Task: estimate the r2SCAN molecular dynamics result for the recoil ejection of AlF from the surface of initially bare Al(111), then modified (added F: 3.6 per nm²) (kick along the outward normal to the group AlF as a whole with ligands that it shared with its neighbours, which has 8 Al-Al and 1 F-Al bonds to the surface and whose Al lies 3.72 Å below the highest atom, 0.83 nm² cell at 0 K, one trajectory after a recoil of 4.942 eV).
Answer: sphere-integrated magnetic moment on the AlF fragment after 13.07 fs 0.00 μ_B, sphere-integrated magnetic moment on the AlF fragment after 23.79 fs 0.00 μ_B, sphere-integrated magnetic moment on the AlF fragment after 39.96 fs 0.00 μ_B, sphere-integrated magnetic moment on the AlF fragment after 57.89 fs 0.00 μ_B, sphere-integrated magnetic moment on the AlF fragment after 84.41 fs 0.00 μ_B and sphere-integrated magnetic moment on the AlF fragment after 113.47 fs 0.00 μ_B

Q: What does DD-r2SCAN give for Al on Zr's site next to interstitial H in HfZrO4 (Pc) (net spin 1 μB at charge -1 and 0 μB at charge -2, in a metastable form at charge -1) (remark: one charge is never the lowest (negative U); such values missed their lab check)?
A: The PL FWHM (0 K, electron capture, initial charge -1) is 0.63 eV.

Q: What does LAK on r2SCAN geometries give for an O atom (bonded to 3 In and 1 Zn; 4.00 Å from the defect) at an O vacancy with one H 2.2 Å away (charge -1; as H on metal; the missing O was bonded to 1 Ga and 2 Zn; the metals nearest to the vacant site are In at 1.6 Å, In at 1.8 Å, Ga at 2.5 Å, Zn at 2.6 Å and Zn at 3.2 Å) in In-Ga-Zn oxide (amorphous, 2:1:3 metal atomic ratio) (remark: such values missed their lab check; a learned potential made the glass; the structure isn't a minimum in HSE06; metals trap two of the electrons, and in HSE06 such forms are almost never as stable as charge +1; includes a lasting rearrangement of the glass)?
A: The NQCC C_Q for ¹⁷O is 3.62 MHz.

Task: estimate the DD-PBE0 on r2SCAN+rVV10 geometries result for rutile TiO$_2$ codoped with 1 In_Ti and 1 Cl_O per 16 f.u. (most stable of the configurations tested, unstressed, monoclinic Cm) (remark: not checked against measurements; the rutile cell can't hold a distortion that may lower it).
Answer: calculated band gap 3.2 eV

Q: What does r2SCAN on HSE06 geometries give for a Hf substitutional ($\mathrm{Hf_{C}}$) in cubic diamond (C) (charge -1, spin 1/2, about D2d symmetry, nucleus: C with 4 C at 1.54 to 1.57 Å, 2.96 Å from the atom with the most spin, mean of 8 alike) (remark: in a test radical the isotropic part was over 25% off the all-electron value)?
A: The ¹³C isotropic hyperfine parameter a$_{iso}$ is 13.2 MHz and the axial component b of the carbon-13 hyperfine tensor (A∥ = a + 2b) is 0.26 MHz.

Q: What does rev-vdW-DF2 give for an ordered monolayer of the thiol C8H18S (R-SH → RS* + ½ H2, R = octyl) on clean Pd(111) (coverage 4.36 molecules nm⁻², 2 per surface cell) (remark: this kind of calculation missed its lab check; r2SCAN+rVV10's magnetism here may be an artefact; such tilts were far too large)?
A: The tail tilt ⟨θ⟩ from the surface normal is 39 deg.

Task: estimate the transition-state theory on PBEsol result for a single In adatom at a close-packed step on vicinal Nb(110) (remark: the same calculation in r2SCAN+rVV10 missed its lab check on barriers).
Answer: single-path rate of terrace migration by hopping at 25 °C 9.2e+09 s⁻¹ and single-path rate of terrace migration by hopping at 100 °C 2.4e+10 s⁻¹

Q: What does PBEsol on r2SCAN geometries give for V on Si's site in RuSi (Pm-3m)?
A: The atomic magnetic moment of vanadium is 0.25 μ_B.

Task: estimate the DFT-HSE06 result for ZrO$_2$:Ca,W (3.12 and 3.12 cat%, respectively) in the monoclinic P21/c phase (σ = 0, single SQS configuration, Zr$_{30}$CaWO$_{64}$) (remark: not checked against measurements).
Answer: average high-frequency dielectric constant ε$_∞$ 4.53

Q: What does DFT-HSE06 give for F on O's site next to Y on La's site in hexagonal La2O3 (P-3m1) (in its lowest form at each charge) (remark: not checked against measurements)?
A: The lowest eigenvalue of the elastic dipole tensor in charge state +1, with the Fermi level at the VBM (positive for lattice expansion) is -3.6 eV, the intermediate principal value of the elastic dipole tensor (positive = expansive) for charge state +1, Fermi level at the VBM is -3.0 eV and the maximum eigenvalue of the elastic dipole tensor P$_{ij}$ for q = +1 and E$_F$ = E$_{VBM}$ (positive = expansive) is -2.1 eV.

Q: What does ωB97X-D3(BJ) give for the gas-phase abstraction reaction of Ta(CH$_3$)$_3$Cl$_2$ with CH$_3$ to give Ta(CH$_2$)(CH$_3$)$_2$Cl$_2$ and CH$_4$?
A: The S(products) − S(reactants) at 298 K and 1 bar is 7.6 J/(mol K) and the ΔZPE_rxn is 5.2 kJ/mol.

Task: estimate the binary-encounter-Bethe (BEB) theory on G0W0 levels//ωB97X-D3(BJ) result for gaseous SiMe4 (name: tetramethylsilane) (remark: not checked against measurements).
Answer: total ionization cross section at an incident electron energy of 12 eV 0.403 Å², total ionization cross section at an incident electron energy of 15 eV 1.95 Å², total ionization cross section at an incident electron energy of 20 eV 6.04 Å², total ionization cross section at an incident electron energy of 30 eV 11.6 Å², total ionization cross section at an incident electron energy of 50 eV 15.8 Å² and total ionization cross section at an incident electron energy of 70 eV 16.5 Å²

Q: What does HISS give for O at the F position ($\mathrm{O_{F}}$) in CaF$_2$ (Fm$\bar{3}$m) (net magnetization 1 μB (q = +2), 0 μB (q = +1))?
A: The ΔQ (+2/+1) is 4.01 amu^½ Å and the largest single-atom relaxation between charge states +2 and +1 is 0.33 angstrom.

Task: estimate the RPBE result for a 3-atom Mg cluster on bare NiAl(110) (unreacted with the surface) (remark: the same calculation in r2SCAN+rVV10 missed its lab check).
Answer: flat-lying to heaped or upright conversion energy 0.76 eV

Task: estimate the RPBE on r2SCAN geometries result for vacancy-assisted Mg migration in TaN (P$\bar{6}$2m) (replacing tantalum, with a tantalum-site vacancy as its partner) (remark: the same calculation in r2SCAN missed its lab check; may not be converged with the cell's size).
Answer: Q at fixed vacancy concentration 4.16 eV

Q: What does DFT-PBEsol give for AlN (wurtzite), Sr content 8.33% and Ti content 8.33% of cation sites (σ = 0, Al$_{40}$Sr$_4$Ti$_4$N$_{48}$ SQS (one configuration), homogeneous P reversal, wurtzite → h-BN-like → inverted wurtzite) (remark: the same calculation in r2SCAN+rVV10 missed its lab check; real films switch at far lower fields)?
A: The intrinsic E$_c$ from the steepest slope of the path (forward) is 24.9 MV/cm and the intrinsic coercive field from the maximum slope of the switching path, backward is 24.2 MV/cm.